formula  symmetry  functional  remark  total magnetic moment per atom [μB/atom]
edgarbaileyite (Hg6Si2O7)  -  r2SCAN+rVV10  -  0.00
Ca23Ge4SbO32  Amm2  DFT-HSE06  the magnetic order is undecided  0.02
PrIr2Zn4  P42/mnm  DFT-r2SCAN  4f moments left out  0.00
AgHgAsS3  Cc  DFT-HSE06  -  0.00
YPtGa  Pnma  DFT-r2SCAN  -  0.00
ScHf5N5  C2/m  r2SCAN+rVV10  -  0.00
Hf4PdAg  P4/mmm  DFT-PBEsol  -  0.00
CePt2Au3  Imm2  DFT-r2SCAN  the magnetic order is undecided  0.00
Zr3Zn3N  Fd-3m  r2SCAN+rVV10  -  0.00
ScInTe3  C2/m  r2SCAN+rVV10  -  0.00
CaGa2S4  P21/c  DFT-HSE06  -  0.00
Zr5W  P-6m2  r2SCAN+rVV10  -  0.00
Sr3Al2N4  Pnna  r2SCAN+rVV10  -  0.00
EuRh2B2N  I4/mmm  DFT-r2SCAN  -  1.11
Na2SiOS2  Cmc21  DFT-r2SCAN  -  0.00
TmPt  Pnma  DFT-r2SCAN  4f moments left out  0.00
Na2ZnRhO4  P2/m  DFT-HSE06  the magnetic order is undecided  0.12
Sr2Te5  Cmcm  r2SCAN+rVV10  -  0.00
ordered ZnTe0.5Se0.25S0.25  I-42m  HSE06+D3  -  0.00
CuVO3  C2/c  r2SCAN+U  -  0.00
BaSrNiWO6  P4/nmm  r2SCAN+U  -  0.00
GeSb12O20  I23  DFT-r2SCAN  -  0.00
Li2Mg4Zn3  P-3m1  DFT-r2SCAN  -  0.00
PdIn24As7Se24  P1  r2SCAN+rVV10  the magnetic order is undecided  0.02
MgS  F-43m  r2SCANh  -  0.00
Pd13Al2  P-1  DFT-r2SCAN  -  0.00
Pu5Ru2Pt  I4/mcm  DFT-r2SCAN  -  3.39
Sc6Ir2O  P21/c  DFT-r2SCAN  -  0.00
NiZr2N2  I4/mmm  DFT-r2SCAN  the magnetic order is undecided  0.02
Ta3Si4  I4/mmm  DFT-r2SCAN  -  0.00
Nd5InTe4  I4/m  r2SCAN+rVV10  4f moments left out  0.00
Ti3N2H  P-3m1  DFT-r2SCAN  the magnetic order is undecided  0.07